- Au6MgSc in C2/m, no. 12: r²SCAN ωp 5.22 eV, RMS Fermi velocity 7.02 ×10⁵ m/s, bulk resistivity × electron mean free path 13.4 ×10⁻¹⁶ Ω m², smallest intraband plasma frequency 4.85 eV, plasma frequency along the direction where it is highest 5.52 eV, ρλ product along the best axis 12.3 ×10⁻¹⁶ Ω m²
- Nb2S6Ta in C2/m, no. 12: r²SCAN+rVV10 interband part of Im ε(ω) at a photon energy of 3 eV 4.0, interband part of Im ε(ω) at a photon energy of 5 eV 8.8
- BiCSc2 in P63/mmc, no. 194: r²SCAN Bader partial charge averaged over Sc sites 1.63 e, Bader partial charge averaged over C sites -2.30 e, Bader partial charge averaged over Bi sites -0.96 e
- AuNbSe2 in P63/mmc, no. 194: r²SCAN formation energy per atom -0.69 eV per atom
- Cl2Ni5O12Te4 in C2/c, no. 15: r²SCAN+U+rVV10 number of electrons in occupied 3p states per Cl atom 5.6, VBM-referenced center of mass of the occupied Cl 3p partial DOS -1.79 eV, number of electrons in occupied 2p states per O atom 5.1, VBM-referenced center of mass of the occupied O 2p partial DOS -3.14 eV
- La6NPtRh2 in R3, no. 146: r²SCAN g(EF) 0.80 per eV per atom
- C2CaMn2 in Fddd, no. 70: r²SCAN formation energy per atom -0.11 eV per atom
- AgPdSi2Y in I-4m2, no. 119: r²SCAN G 60.1 GPa, modulus of elasticity 156 GPa, Poisson's ratio 0.29, crystal density 6.79 g/cm^3, bulk modulus B 125 GPa, universal anisotropy index A^U 0.09